Computed values

Formula	Symmetry	Method	Remark	Pugh's ratio B/G	Longitudinal sound velocity [km s⁻¹]	S-wave velocity VS [km s⁻¹]	Average sound speed v_avg [km s⁻¹]	θ_Debye [K]	Minimum lattice thermal conductivity [W m-1 K-1]
tetragonal Ba₂Au₃Zn₄Ge	P4̄m2, No. 115	r2SCAN	metallic, and in good metals electrons carry most of the heat	4.06	3.10	1.34	1.51	159	0.40